Computed values

PBEsol gives MoPd2 (R-3m, #166) an electron-phonon resistivity at 300 K of 16.9 micro-ohm cm.